1. wurtzite GaN (space group #186), vacancy-vacancy pair (V_N–V_Ga), total magnetic moment 1 μB for q = +3 and 2 μB for q = +2: HSE06 (remark: the spin is unsure; may be a broken-symmetry spin state; such energies were too low in their lab check) vertical emission energy if radiative (electron capture at charge +3) 2.64 eV, vertical photoionization energy (hole release from charge +3) 0.58 eV
2. w-AlN, mercury at the aluminum position (Hg_Al), total magnetic moment 2 μB for q = +1 and 1 μB for q = 0: DD-r2SCAN (remark: such values missed their lab check) vertical emission energy if radiative (electron capture at charge +1) 4.93 eV, vertical photoionization energy (electron release from charge 0) 6.14 eV, vertical emission energy if radiative (hole capture at charge 0) 0.50 eV, vertical photoionization energy (hole release from charge +1) 1.72 eV